Computed values

| compound | space group | case | functional | remark | result |
|---|---|---|---|---|---|
| (1 1 1) 3C-Ag surface | - | t_film = 21.5 Å | DFT-PBE | - | mean nearest-neighbor separation 2.916 angstrom; separation of the film's two opposite outermost atomic planes 19.02 angstrom; min. internuclear distance 2.911 angstrom |
| (11-20) L11 CoPt surface | No. 166 | t_film = 9.3 Å | DFT-PBEsol | - | WF 4.82 eV |
| In2Al3Sb5 | No. 8 | point defect Pb(Al) (site 1 of 3), 1 out of 9 | DFT-PBE | doubtful | substitution energy E_sub 0.84 eV |
| (1 0 0) PdNiSi2 surface | No. 31 | t_film = 5.1 Å | DFT-r2SCAN | doubtful | DOS near EF (about ±0.2 eV) 0.348 states/eV per atom |
| wurtzite AlN | P63mc | (10-10) surface, 16.1 Å film | DFT (LDA) | - | mean nearest-neighbor separation 1.846 angstrom; separation of the film's two opposite outermost atomic planes 14.19 angstrom; min. internuclear distance 1.760 angstrom |
| WMo3S8 | P-6m2 | Bi substituting for S (site 1 of 4), 1 in 24 | PBE0 | doubtful | net spin magnetic moment per cell 1 μ_B |
| LiY3S3Se2 | P-62m | - | MACE-MPA-0 (machine-learned potential) | - | compression modulus 38 GPa |
| (1 0 0) Cd3F2Br4 surface | No. 139 | t_film = 7.9 Å | DFT (LDA) | - | specific surface energy 0.23 J/m2 |